Computed values

optB86b-vdW predicts that a parallel bilayer of HfS2 on ZrS2 midway between AbC AbC and AbC BcA stacking (atomic planes listed from the bottom, A/B/C for anions, layers strained to share one in-plane unit cell) (remark: not checked against measurements; sensitive to the choice of valence shells) has a stacking energy relative to AbC AbC of 26.20 meV per unit cell and an interlayer separation measured between the facing planes of atoms of 3.091 Å.

r²SCAN+rVV10 predicts that untwisted (0°) bilayer SnSe2 in the AbC BcA registry (stacking order: bottom → top, anions: uppercase) (remark: not checked against measurements) has a stacking energy relative to AbC AbC of 18.59 meV per unit cell.

LDA predicts that a parallel bilayer of PtSe2 on HfSe2 in AbC CaB stacking (atomic planes listed from the bottom, A/B/C for anions, layers strained to share one in-plane unit cell) (remark: not checked against measurements) has a stacking energy relative to AbC AbC of 106.78 meV per unit cell, an interlayer separation measured between the facing planes of atoms of 3.556 Å and a potential step (top vacuum minus bottom vacuum) of 126.8 mV.

optB86b-vdW gives a parallel bilayer of SnSe2 on HfSe2 midway between AbC AbC and AbC BcA stacking (sites lettered from the bottom, anions in capitals, strained to a common lattice) (remark: not checked against measurements; sensitive to the choice of valence shells) a stacking energy relative to AbC AbC of 24.36 meV per unit cell and an interlayer separation measured between the facing planes of atoms of 3.170 Å.

LDA predicts that untwisted (0°) bilayer ZrSe2 in the AbC BcA registry (stacking order: bottom → top, anions: uppercase) (remark: not checked against measurements; rough, as the gap is nearly or fully closed) has a stacking energy relative to AbC AbC of 56.84 meV per unit cell, an interlayer separation measured between the facing planes of atoms of 3.043 Å, an interlayer shear mode frequency in the rigid-layer approximation of 6.4 cm⁻¹ and a layer-breathing mode (LBM) frequency for rigid layers of 32.1 cm⁻¹.

LDA gives a parallel bilayer of PtS2 midway between AbC AbC and AbC BcA stacking (stacking order: bottom → top, anions: uppercase) (remark: not checked against measurements) a stacking energy relative to AbC AbC of 100.80 meV per unit cell and an interlayer separation measured between the facing planes of atoms of 2.847 Å.

rev-vdW-DF2 gives a parallel bilayer of PtSe2 midway between AbC AbC and AbC BcA stacking (stacking order: bottom → top, anions: uppercase) (remark: not checked against measurements; sensitive to the choice of valence shells) a stacking energy relative to AbC AbC of 60.06 meV per unit cell and an interlayer separation measured between the facing planes of atoms of 3.030 Å.